crystal	case	theory	remark	result
Ti_Al substitutional defect at the NiAl(110)/Ru(0001) coincidence-lattice interface	areal solute density 1/0.93 nm⁻², commensurate 8:15 surface cells, θ = 30°, ε(Ru) = -0.2%, -2.2%	r2SCAN	not checked against measurements; an idealized interface, with no sites tried inside the Ru; the conductor would break within itself first	free surface segregation energy, bulk NiAl substitutional site → NiAl fracture surface (negative when surface-bound) -0.16 eV
Ni-site Mo at the [1-10] symmetric tilt Σ3 (112) grain boundary in CsCl-type NiAl	0.80 nm² per solute atom	r2SCAN	not checked against measurements	surface binding energy of the solute with respect to a substitutional site in bulk NiAl, most stable site on either fracture surface, negative for binding -0.21 eV
interfacial Mn replacing Ni in the CSL-matched NiAl(110)/AlN(000-1) interface with N-terminated wurtzite AlN	interfacial solute density of one atom per 0.93 nm², 8:11 surface cells in coincidence at 12.4°, AlN side strained by 3.7% and -2.7%	r2SCAN	not checked against measurements; an idealized interface, with no sites tried inside the AlN; the conductor would break within itself first	free surface segregation energy, bulk NiAl substitutional site → NiAl fracture surface (negative when surface-bound) -1.57 eV